Computed values

Tl4Se5Te (I4/m), at 2 GPa by SCAN => mean density of states in a window of roughly ±0.2 eV centred on EF 0.498 states/eV per atom
Nb2Co3Ag2 (R3m) by DFT-r2SCAN => mean density of states in a window of roughly ±0.2 eV centred on EF 0.791 states/eV per atom, spin polarisation of the electronic states near the Fermi level -26.26 %, maximum site-projected spin moment 2.048 μ_B
V4MnRu (P4/mmm), shear strain of +1.5% between the [100] and [001] directions by DFT-PBEsol => mean density of states in a window of roughly ±0.2 eV centred on EF 0.622 states/eV per atom, E(ε) − E(0) 0.822 meV per atom, σ_shear 1.453 GPa
Zr2MnCd (P4/mmm), at 7.5 GPa by DFT-HSE06 => mean density of states in a window of roughly ±0.2 eV centred on EF 0.664 states/eV per atom, mean Fermi speed 3.399 10⁵ m/s
Fe3Ni2 (P4/mmm), uniaxial strain ε = +0.8% along [100] by DFT-HSE06 => mean density of states in a window of roughly ±0.2 eV centred on EF 0.436 states/eV per atom, spin polarisation of the electronic states near the Fermi level -57.79 %, maximum site-projected spin moment 3.213 μ_B [expt.: unstrained Fe0.6Ni0.4 (alloy, Fm-3m): ordered moment = 2.44 μB (polycrystal, for Fe, 298 K, disordered, neutron scattering)]
MnFe3PtNi3 (Imm2), ε_biax = +0.5% in the (001) plane by DFT-r2SCAN => mean density of states in a window of roughly ±0.2 eV centred on EF 0.602 states/eV per atom, spin polarisation of the electronic states near the Fermi level -54.11 %, maximum site-projected spin moment 3.707 μ_B, E(ε) − E(0) 0.404 meV per atom, average in-plane normal stress (+ tensile, − compressive) 1.043 GPa
MnB2 (P6/mmm), same cell size and shape as NbB2 by DFT (LDA) => mean density of states in a window of roughly ±0.2 eV centred on EF 0.636 states/eV per atom, mean Fermi speed 3.049 10⁵ m/s, spin polarisation of the electronic states near the Fermi level 17.70 %, maximum site-projected spin moment 2.377 μ_B [expt.: unstrained MnB2 (P6/mmm): ordered moment = 2.6 μB (for Mn, 77 K)]
CTi2 (P-3m1) by r²SCAN+SOC => mean density of states in a window of roughly ±0.2 eV centred on EF 0.709 states/eV per atom
RuPtP (F-43m), ε_biax = +1% in the (110) plane, all other strains zero by DFT-r2SCAN => mean density of states in a window of roughly ±0.2 eV centred on EF 0.341 states/eV per atom, mean Fermi speed 8.568 10⁵ m/s, E(ε) − E(0) 4.758 meV per atom, average in-plane normal stress (+ tensile, − compressive) 5.310 GPa
CaIrGaSn (Cmc21), at 1 GPa by DFT-r2SCAN => mean density of states in a window of roughly ±0.2 eV centred on EF 0.448 states/eV per atom
NbV5 (P-3m1) by vdW-DF2 => mean density of states in a window of roughly ±0.2 eV centred on EF 1.700 states/eV per atom
LaMnTiSn2 (I-4m2) by DFT-PBEsol (remark: doubtful) => mean density of states in a window of roughly ±0.2 eV centred on EF 0.806 states/eV per atom, spin polarisation of the electronic states near the Fermi level -26.55 %, maximum site-projected spin moment 3.017 μ_B, E_MCA (positive: easy axis, negative: easy plane) 0.090 meV per atom, magnetocrystalline anisotropy energy per unit volume (positive values favor an easy axis) 0.633 MJ/m³, orbital moment m_orb of the most strongly magnetic element 0.027 μ_B
Ta5Cr4 (I4/mmm) by WC => mean density of states in a window of roughly ±0.2 eV centred on EF 0.870 states/eV per atom
MnNi5Fe2 (I4/mmm) by DFT-PBEsol => mean density of states in a window of roughly ±0.2 eV centred on EF 0.837 states/eV per atom, spin polarisation of the electronic states near the Fermi level -14.82 %, maximum site-projected spin moment 3.163 μ_B
ScCuGa2 (Cmcm) by r²SCAN+SOC => mean density of states in a window of roughly ±0.2 eV centred on EF 0.391 states/eV per atom
RhNiAgIn3 (Amm2) by DFT-r2SCAN => mean density of states in a window of roughly ±0.2 eV centred on EF 0.406 states/eV per atom
V3PbC (Cmcm), at 4 GPa by DFT (LDA) => mean density of states in a window of roughly ±0.2 eV centred on EF 0.703 states/eV per atom
LaCuGe (P-6m2), same cell size and shape as UCuGe by DFT-HSE06 => mean density of states in a window of roughly ±0.2 eV centred on EF 0.354 states/eV per atom, mean Fermi speed 3.982 10⁵ m/s
VNbTiRu3 (P4mm) by DFT-r2SCAN => mean density of states in a window of roughly ±0.2 eV centred on EF 0.829 states/eV per atom
BiMnO3 (R3m) by DFT-PBEsol => mean density of states in a window of roughly ±0.2 eV centred on EF 0.135 states/eV per atom, spin polarisation of the electronic states near the Fermi level 84.24 %, maximum site-projected spin moment 3.630 μ_B [expt.: BiMnO3 (monoclinic perovskite, C2): ordered moment = 3.2 μB (for Mn, 20 K, neutron powder diffraction)]
Mo4IrRhCo2 (P4/mmm) by HSEsol => mean density of states in a window of roughly ±0.2 eV centred on EF 0.366 states/eV per atom, arithmetic mean of the Voigt and Reuss shear moduli 163.7 GPa, isotropic Young's modulus in the Voigt–Reuss–Hill (VRH) scheme 420.2 GPa, stiffness matrix element C11 454.9 GPa, stiffness matrix element C12 306.0 GPa, stiffness matrix element C13 205.4 GPa
Hf3In5 (Pmmm) by OFR2 => mean density of states in a window of roughly ±0.2 eV centred on EF 0.473 states/eV per atom
Pd3In (Pm-3m) by DFT (LDA) => mean density of states in a window of roughly ±0.2 eV centred on EF 0.773 states/eV per atom, mean Fermi speed 3.673 10⁵ m/s
AuCu I, uniaxial strain ε = -0.8% along [110] by rev-vdW-DF2 => mean density of states in a window of roughly ±0.2 eV centred on EF 0.292 states/eV per atom, E(ε) − E(0) 0.140 meV per atom, tension-positive uniaxial stress -0.558 GPa
Hf2ReS5Te (Cm) by r²SCAN+D3(BJ) (remark: doubtful: the average over energy may be far from the value at the Fermi level itself, and can even change the other way) => mean density of states in a window of roughly ±0.2 eV centred on EF 0.357 states/eV per atom
VCu6In (P4/mmm), same cell size and shape as VPd6In by r²SCAN+rVV10 => mean density of states in a window of roughly ±0.2 eV centred on EF 0.396 states/eV per atom, spin polarisation of the electronic states near the Fermi level -15.68 %, maximum site-projected spin moment 2.238 μ_B
Ta2Si (I4/mcm), +2.4% uniaxial strain along [110] by DFT (LDA) => mean density of states in a window of roughly ±0.2 eV centred on EF 0.568 states/eV per atom
LuC2 (C2/m) by r²SCAN+SOC => mean density of states in a window of roughly ±0.2 eV centred on EF 0.088 states/eV per atom
MgZrZn (P4/nmm) by DFT-PBEsol => mean density of states in a window of roughly ±0.2 eV centred on EF 0.559 states/eV per atom
Ti3MoAl2 (P-3m1), uniaxial strain ε = +0.75% along [0001] by MS-B86bl (remark: doubtful: the average over energy may be far from the value at the Fermi level itself, and can even change the other way) => mean density of states in a window of roughly ±0.2 eV centred on EF 0.411 states/eV per atom
Hf2NbSe2Te4 (P3m1), +3% biaxial strain in the (0001) plane by HSE06+D3(BJ) => mean density of states in a window of roughly ±0.2 eV centred on EF 0.240 states/eV per atom
GdYP2 (R-3m), -1.2% biaxial strain in the (0001) plane by DFT-PBEsol => mean density of states in a window of roughly ±0.2 eV centred on EF 0.121 states/eV per atom, spin polarisation of the electronic states near the Fermi level 15.90 %, maximum site-projected spin moment 6.793 μ_B, E(ε) − E(0) 3.373 meV per atom, average in-plane normal stress (+ tensile, − compressive) -1.957 GPa